Simulation summary

| Crystal | Symmetry | Method | Remark | Energy of mixing from YTaO4 and LuTaO4 in the P2/c structure [meV/atom] |
|---|---|---|---|---|
| YLuTa2O8 | P2 | r²SCAN | doubtful: it includes the strain energy of another functional's geometry | 4.125 |